r2SCAN+rVV10 predicts that the band of the bend of OH bonded to Si (the higher in wavenumber of 2 such; one mode per cell) at the reacting site before the step O-Ru(EtCp)* + N2H4 → O-Ru(NHNH2)* + EtCpH (earlier: Ru(EtCp)(dmpd) binds at O-H and loses dmpd as Hdmpd; dmpd = 2,4-dimethylpentadienyl) on OH-terminated α-cristobalite SiO₂(101) with 4.9 single Si-OH groups per nm² (A_cell = 1.6 nm²) (remark: not checked against measurements) has an IR intensity per cell with the field normal to the surface of 41 km/mol.